Computed values

Mo3WSe4S4 (No. 8) was studied in HISS+SOC (remark: doubtful: it includes the strain energy of another functional's geometry), where its formation energy referenced to the Imm2 phases of Mo3WS8 and Mo3WSe8 equals -0.863 meV atom⁻¹.